We ran DFT-PBEsol on the band of the bend of CH bonded to two C and Mg (the 3rd highest in wavenumber of 4 such; 2 modes per cell) at the reacting site after the step O-SiMe3* + MgCp2 → O-Mg(C5H5)* + Si(C5H5)Me3 (earlier: SiMe3(NMe2) binds at O-H and loses NMe2 as HNMe2) on α-cristobalite SiO2(101) with 4.9 single silanols per nm² (1.6 nm² cell) (remark: not checked against measurements; the product may have lower forms; rough, from few k-points) and found that its IR band intensity per simulation cell (sum over both field directions parallel to the surface) is 20 km/mol.